- 4H-SiC in P63mc, O on C's site next to Ti on Si's site, 4H polytype, charge -1, spin 1/2, on the hexagonal site of C and the quasi-cubic site of Si, about Cs symmetry, nucleus: Si with 4 C at 1.84 to 1.89 Å, 3.32 Å from the atom with the most spin, mean of 2 alike: HSE site spin magnetisation (Voronoi-cell integration) 0.007 electrons, N_s↑ − N_s↓ in the atom's PAW sphere 0.002 electrons, p-projected spin magnetization within the atom's PAW sphere 0.003 electrons
- baddeleyite-type HfO₂, (In_Hf–Hᵢ) defect complex, charge -1, spin 1/2, about C1 symmetry, nucleus: O with 4 Hf at 2.12 to 2.28 Å, 2.14 Å from the atom with the most spin: r2SCAN on HSE06 geometries (remark: this charge is never the stable one) site spin magnetisation (Voronoi-cell integration) 0.083 electrons